Simulation summary

HSE gives C-site N (N_C) (site 1 of 3) in Ti4MoC5 (space group R-3m, rhombohedral) (1 out of 20) an energy of substitution of -1.88 eV.
GGA-PBEsol gives U2PtC2 (space group I4/mmm, tetragonal) a net magnetization of 0.47 μ_B/atom.